P-doped Si3Ge (P-4m2, 2.08% of Si sites substituted, 7.5×10²⁰ cm⁻³) (ordered alloy, periodic array of neutral dopants, site beside 4 Si, at the undoped r2SCAN lattice, site symmetry -42m, no spin-orbit coupling) was studied in r²SCAN (remark: not checked against measurements; another form is close in energy, and other methods may prefer it), where its energy of the conduction valley at 0.33 of the way from Γ to Z relative to the band edge (undoped host) equals 0.189 eV and its change on doping in the energy of the conduction valley at 0.33 of the way from Γ to Z relative to the band edge equals -0.032 eV.

tellurium-doped Si3Ge (P-4m2) with [Te_Ge] = 1.5×10²¹ cm⁻³ (12.5% of that sublattice) (ordered alloy, neutral dopants in a periodic supercell, undoped r2SCAN lattice parameters, without SOC) was studied in TASK on r2SCAN geometries (remark: not checked against measurements), where its energy of the conduction valley at 0.33 of the way from Γ to Z relative to the band edge (undoped host) equals 0.254 eV and its change on doping in the energy of the conduction valley at 0.33 of the way from Γ to Z relative to the band edge equals 0.225 eV.